First-principles data

one-shot HSE06 on r²SCAN+rVV10 orbitals and geometries gives a free-standing (001) slab of antipolar orthorhombic (Pbca) Hf0.5Zr0.5O2 with 6 cation layers (indexed on a 10.0 × 5.2 × 5.1 Å cell, Hf and Zr in alternate planes, with 2 H2O taken up on each face per 53 Å² cell) (remark: not checked against measurements) an excess energy over the bulk monoclinic (P21/c) polymorph and free H2O molecules at 0 K of 173.3 meV per cation and a relative energy of the parent bulk polymorph, referenced to bulk monoclinic P21/c of 55.1 meV per cation. one-shot HSE06 on r²SCAN+rVV10 orbitals and geometries predicts that a freestanding HfO2 membrane with (-101) faces and 8 cation layers, derived from the monoclinic P21/c polymorph (with 5 H2O taken up on each face per 35 Å² cell) (remark: not checked against measurements) has an excess energy over the bulk monoclinic (P21/c) polymorph and free H2O molecules at 0 K of -162.3 meV per cation. r²SCAN+rVV10 gives a substrate-free ZrO2 film 6 cation layers thick, cut parallel to the (110) plane of the tetragonal P42/nmc crystal (indexed on a 3.6 × 3.6 × 5.2 Å cell, with 3 H2O taken up on each face per 26 Å² cell) (remark: not checked against measurements) an excess energy over the bulk monoclinic (P21/c) polymorph and free H2O molecules at 0 K of -106.0 meV per cation and a relative energy of the parent bulk polymorph, referenced to bulk monoclinic P21/c of 60.9 meV per cation.